Calculated properties

Ni(CH2CHCH2)Cp adsorbed on Si-terminated NiSi2(111) precovered with 5.2 I per nm², surface cell area 1.15 nm² by optB88-vdW//rev-vdW-DF2 (remark: the same calculation in rev-vdW-DF2 missed its lab check on clean surfaces; it binds differently on the clean surface) => adsorption energy difference from the bare surface (positive if weaker) 0.65 eV
Cu (Fm-3m, no. 225), W-Cl complex formed by replacing two Cu atoms with one W and one Cl, 108 atoms in the defect-free supercell by RPBE on rescaled r²SCAN geometries (remark: not checked against measurements; only an order of magnitude, with no vibrational entropy) => common logarithm of the equilibrium pair formation constant at 100 °C (pairs over the product of unbound solutes, each normalised per host atom, at infinite dilution) 3.0, common logarithm of the equilibrium pair formation constant at 400 °C (pairs over the product of unbound solutes, each normalised per host atom, at infinite dilution) 2.3
SiO2 on Si(001) (model 3), Si atom (bonded to 2 O at 1.65 to 1.66 Å and 2 Si at 2.31 to 2.35 Å; 0.7 Å from the defect's centre; 0.9 Å into the Si from the interface) at a regular Si-Si bond with added F (charge -1; 0.4 Å into the Si from the interface) in a stack by r²SCAN ΔSCF on HSE06 geometries (remark: atoms' shifts narrowly missed their lab check; one small model of the interface; the passivant doesn't stay bonded at the defect; the named bond stays whole, and another breaks; the frozen core made Si's shifts 12% too large in test molecules) => Si 2p binding energy shift with respect to the average in the interior of defect-free silicon 1.37 eV
CH$_3$C(C)C(C)CH$_3$/Ru(0001) adsorption system by r²SCAN+rVV10//rev-vdW-DF2 (remark: the same calculation in rev-vdW-DF2 missed its lab check) => formation energy relative to CH$_4$(g) and H$_2$(g) 4.72 eV
a-InGaZnO$_4$ at a low density of 5.24 g/cm³, O atom (bonded to 2 Ga and 1 Zn; 2.60 Å from the defect) at interstitial H (charge -1; as H on metal; nearest metals Ga at 1.6 Å, Zn at 1.8 Å, Ga at 3.0 Å, Zn at 3.2 Å and Ga at 3.3 Å) by HSE06 on r²SCAN geometries (remark: such values missed their lab check; a learned potential made the glass; usually not the lowest form at this charge) => ¹⁷O quadrupole coupling C_Q (eQV_zz/h) -4.19 MHz
hydroxylated monoclinic ZrO2(-111), with 4.5 bridging OH per nm², reaction O-H* + HfCpCl3 → O-Hf(C5H5)Cl2* + HCl (HfCpCl3 = trichloro(cyclopentadienyl)hafnium), 1.33 nm² cell, gas at 10 Pa by transition-state theory on r²SCAN+rVV10 (remark: this method missed its lab check on sticking probabilities; a higher saddle may lie on the way; an unconfirmed saddle; an upper limit; includes a rearrangement of the surface; with estimated vibrations) => log10 of the site-normalised net rate (s⁻¹) at 150 °C, parallel reactions not considered -6.4, log10 of the site-normalised net rate (s⁻¹) at 250 °C, parallel reactions not considered -2.8, log10 of the site-normalised net rate (s⁻¹) at 350 °C, parallel reactions not considered -0.4, log10 of the site-normalised net rate (s⁻¹) at 450 °C, parallel reactions not considered 1.4
the Nb vacancy on Al/Nb-terminated D022 Al3Nb(112), ideal cut by DFT (r2SCAN) (remark: not checked against measurements; uses lower magnetic states in which it wasn't relaxed) => E$_f$,eff (300 °C, stoichiometric bulk reference) 0.39 eV
antipolar orthorhombic (Pbca) ZrO2 with Ga on 12.5% of the cation sites and F on 6.25% of the anion sites, stress-free, one quasi-random Zr28Ga4O60F4 cell by r²SCAN+rVV10 => effective number of nearest neighbors of Ga 4.9, mean bond length of gallium atoms 1.979 Å, effective number of nearest neighbors of Zr 6.8, mean bond length of zirconium atoms 2.143 Å, effective number of nearest neighbors of O 3.3, mean bond length of oxygen atoms 2.118 Å